Computed values

According to r2SCAN+rVV10, HgSc2F6 (space group Fd-3m) has a magnetic moment of 0.00 μB per atom.
At the DFT (r2SCAN) level, orthorhombic Si4O7Te (space group Cmc21) shows a magnetic moment of 0.00 μB per atom.